## tetragonal W₄MoO₁₂ in I4/mmm, neutral Oᵢ defect, vs. pure elements, 34 atoms/cell
DFT-r2SCAN results
defect formation enthalpy ΔHf: -1.08 eV

## rhombohedral CaBi₂ZrO₆ in R3, neutral Caᵢ defect, vs. pure elements, 30 atoms/cell
SevenNet-l3i5 (machine-learned potential) results
defect formation enthalpy ΔHf: 0.38 eV

## trigonal TaMo₄CN₄ in P3m1, neutral Ta_Mo defect (site 1 of 4), vs. pure elements, 40 atoms/cell
DFT-PBEsol results
defect formation enthalpy ΔHf: -1.85 eV

## rhombohedral Mg₂ScSbO₆ in R3, neutral Sb_Mg defect (site 2 of 2), vs. pure elements, 40 atoms/cell
r2SCAN+rVV10 results
defect formation enthalpy ΔHf: 7.82 eV

## tetragonal TiIrCoGe in I4̄m2, neutral Ge_Co defect, vs. pure elements, 32 atoms/cell
r2SCAN+rVV10 results
defect formation enthalpy ΔHf: 2.23 eV

## rhombohedral BaIrRhCu in R3m, neutral Cuᵢ defect, vs. pure elements, 32 atoms/cell
DFT-r2SCAN results
remark: doubtful
defect formation enthalpy ΔHf: 1.38 eV

## tetragonal ScPd₉Ag₂ in P4/mmm, neutral Vac_Ag defect, vs. pure elements, 24 atoms/cell
OFR2 results
remark: doubtful: it includes the strain energy of another functional's geometry
defect formation enthalpy ΔHf: 1.61 eV

## monoclinic IrPt₂S₆ in C2/m, neutral Vac_Pt defect, vs. pure elements, 27 atoms/cell
r2SCAN+D3(BJ)-ATM results
defect formation enthalpy ΔHf: 3.44 eV

## triclinic GaAl₆P₃As₄ in P1̄, neutral P_As defect (next to 5 Al and 1 Ga), vs. pure elements, 28 atoms/cell
WC results
remark: doubtful: it includes the strain energy of another functional's geometry
defect formation enthalpy ΔHf: -0.24 eV

## hexagonal cobalt carbodiimide in P6₃/mmc, neutral Vac_C defect, vs. pure elements, 32 atoms/cell
r2SCAN+rVV10 results
remark: doubtful: it includes the strain energy of another functional's geometry
defect formation enthalpy ΔHf: 1.25 eV

## Hf2RuRh in Fm-3m, neutral H interstitial, 32-atom cell, from the pure elements
DFT-r2SCAN results
defect formation enthalpy ΔHf: 0.24 eV

## BaAgSn in P4/nmm, neutral Ba vacancy, 24-atom cell, from the pure elements
TM results
remark: doubtful: it includes the strain energy of another functional's geometry
defect formation enthalpy ΔHf: 3.13 eV

## tetragonal VMn₂Al₅ in I4/mmm, neutral Va_Al defect (next to 8 Al and 4 V), vs. pure elements, 32 atoms/cell
MACE-MPA-0 (machine-learned potential) results
defect formation enthalpy ΔHf: 1.49 eV

## monoclinic Ga₆AlAs₇ in C2, neutral Al_Ga defect (site 2 of 3), vs. pure elements, 56 atoms/cell
r2SCAN+SOC results
remark: doubtful: it includes the strain energy of another functional's geometry
defect formation enthalpy ΔHf: -0.34 eV

## cubic Pd₇Al in Fm3̄m, neutral Vac_Pd defect (next to 2 Al and 10 Pd), 32-site supercell, μ_Al at the Al-rich limit
mBEEF results
remark: doubtful: it includes the strain energy of another functional's geometry
defect formation enthalpy ΔHf: 0.91 eV

## orthorhombic MoPt₂Si₃ in Pmc2₁, neutral Moᵢ defect, vs. pure elements, 24 atoms/cell
optB86b-vdW results
remark: doubtful: it includes the strain energy of another functional's geometry
defect formation enthalpy ΔHf: 4.41 eV

## triclinic ScSb₃Se₆ in P1, neutral Se_Sb defect (site 2 of 3), vs. pure elements, 30 atoms/cell
HSE06+D3(BJ) results
remark: doubtful: it includes the strain energy of another functional's geometry
defect formation enthalpy ΔHf: 1.79 eV

## trigonal InAl₃PAs₃ in P3m1, neutral Vac_As defect (site 2 of 3), vs. pure elements, 32 atoms/cell
DFT-PBEsol results
defect formation enthalpy ΔHf: 3.73 eV

## monoclinic In₂GaBP₄ in Pm, neutral Vac_P defect (site 1 of 4), vs. pure elements, 32 atoms/cell
SevenNet-l3i5 (machine-learned potential) results
defect formation enthalpy ΔHf: -0.56 eV

## orthorhombic InGaAsSb in Pmn2₁, neutral Vac_As defect, vs. pure elements, 32 atoms/cell
BEEF-vdW results
remark: doubtful: it includes the strain energy of another functional's geometry
defect formation enthalpy ΔHf: 1.89 eV

## rhombohedral In₂Ga₅Sb₇ in R3m, neutral Vac_In defect (site 2 of 2), vs. pure elements, 42 atoms/cell
DFT-PBEsol results
defect formation enthalpy ΔHf: 1.36 eV

## tetragonal La₁₂Y₃Sc in P4/mmm, neutral Vac_Y defect (site 2 of 2), vs. pure elements, 32 atoms/cell
DFT-r2SCAN results
defect formation enthalpy ΔHf: 1.22 eV

## hexagonal Ni₆ZnSn in P6̄m2, neutral Zn_Ni defect (site 1 of 2), vs. pure elements, 24 atoms/cell
DFT-PBEsol results
defect formation enthalpy ΔHf: -0.30 eV

## orthorhombic In₇AlP₈ in Fmm2, neutral Oᵢ defect, vs. pure elements, 32 atoms/cell
DFT-HSE06 results
remark: doubtful: it includes the strain energy of another functional's geometry
defect formation enthalpy ΔHf: -2.12 eV